DFT results

compound  symmetry  system  theory  remark  result
P63mc 4H-SiC with 6.25% Sb occupancy of the Si sublattice (3.0×10²¹ cm⁻³)  -  ordered neutral k-site dopants, 4 C neighbors, undoped-host lattice (r2SCAN), site sym. 3m, w/o SOC  LAK on r2SCAN geometries  not checked against measurements; another form is close in energy, and other methods may prefer it  energy shift on doping of the lowest component of the split conduction band minimum -0.314 eV; Bloch spectral weight of the lowest-lying level of the split CB edge 81 %; doping-induced shift of the second-lowest level of the split conduction band edge -0.029 eV; spectral weight of the second-lowest CBM-derived level 12 %
the gas-phase dissociative electron attachment e⁻ + CFI3 → CFI2⁻ + I  -  -  CCSD(T)//ωB97X-D3(BJ)  not checked against measurements  thermochemical threshold at 0 K -0.72 eV
TaN  Fm-3m  under [100] uniaxial tensile stress  r2SCAN  in r2SCAN the structure is unstable, or nearly so, even before it's strained  interatomic distance of the most elongated Ta-N neighbor pair at 11.6% strain in tension 2.453 Å; interatomic distance of the most elongated Ta-N neighbor pair at 12.5% strain in tension 2.473 Å; interatomic distance of the most elongated Ta-N neighbor pair at 13.8% strain in tension 2.500 Å; interatomic distance of the most elongated Ta-N neighbor pair at 15% strain in tension 2.528 Å
ordered In0.125Al0.875N  Cm  Gd-on-Al substitution, ordered alloy, Wyckoff position 2a, coordinated by 4 N at an average distance of 1.91 Å  DD-RSH-CAM  -  minimum Gd–N interatomic distance in charge state +1 2.19 Å; displacement of Gd from the lattice site in charge state +1 0.10 Å; minimum Gd–N interatomic distance in charge state 0 2.20 Å; displacement of Gd from the lattice site in charge state 0 0.04 Å